DFT results

Fe3Tl2S4 (C2/m), neutral missing Fe atom (v_Fe) (site 1 of 2), 36 atoms/cell
functional: hybrid DFT (HSE06)
DOS within ~0.4 eV of EF: 0.072 states/eV per atom
near-EF spin polarization: -11.43 %
total spin magnetic moment of the cell: 45.94 μ_B
largest local magnetic moment (spin contribution): 3.598 μ_B

GaIn3Mg4Ba2 (C222), In-site Au (Au_In) (4-fold site), 1-in-9 replacement
functional: MS-PBEl
DOS within ~0.4 eV of EF: 0.568 states/eV per atom

Pd2CaO4 (I4_1/a)
functional: DFT (r2SCAN)
DOS within ~0.4 eV of EF: 0.716 states/eV per atom

AuPt5Mg6 (P2/m), Mg-site Ag (Ag_Mg) (next to 2 Au, 4 Mg and 6 Pt), 1-in-12 replacement
functional: DFT (r2SCAN)
DOS within ~0.4 eV of EF: 0.219 states/eV per atom

W3NbSe4Te4 (P3m1), neutral missing Te atom (v_Te) (site 3 of 4), 36 atoms/cell
functional: rVV10
DOS within ~0.4 eV of EF: 0.221 states/eV per atom

Zn5CuIr2 (I4/mmm), Ir-site Ru (Ru_Ir), 1-in-8 replacement
functional: DFT (r2SCAN)
DOS within ~0.4 eV of EF: 0.326 states/eV per atom

PtRh2ScB (P4/mmm), neutral Pt-on-Rh antisite defect (Pt_Rh), 30 atoms/cell
functional: DFT (PBEsol)
DOS within ~0.4 eV of EF: 0.361 states/eV per atom

MoZr4HfN6 (P3m1)
functional: MS-PBEl
DOS within ~0.4 eV of EF: 0.399 states/eV per atom